First-principles data

DD-PBE0 on HSE06 geometries gives a La substitutional on Hf (La_Hf) in HfO₂ [Pca2₁, orthorhombic] (charge +2, spin 3/2, about C1 symmetry, nucleus: O with 2 Hf at 2.09 to 2.10 Å, 1 O at 2.26 Å and 1 La at 2.44 Å, 4.39 Å from the atom with the most spin) (remark: a lower, rearranged state exists; the ground state is unsure; the defect's images may have set the spin's place; the electron may be partly the host's own) an isotropic hyperfine parameter a for ¹⁷O of -18.0 MHz, an anisotropic part b of the ¹⁷O hyperfine interaction (A∥ = a_iso + 2b) of -24.0 MHz, a ¹⁷O quadrupolar coupling constant C_Q of -7.35 MHz and a spin-up minus spin-down electron count in the atom's Voronoi cell of 0.453 electrons.